[HISS+SOC] Na4TlI5 (sodium thallium iodide) (No. 71), (010) face, 9.9 Å film: calculated VBM–CBM gap = 3.8 eV
[v2-sregTM] YPtP (yttrium platinum phosphide) (No. 187), (11-20) face, 12.2 Å film: electron work function = 4.1 eV
[DFT-LDA] VInCGe (No. 160), sheet, 1 layer: DOS within ~0.2 eV of EF = 0.459 states/eV per atom
[GGA-PBEsol] CdSn3Se4 (cadmium tin selenide) (No. 166), (10-10) face, 3.6 Å film: surface energy γ = 0.4 J/m^2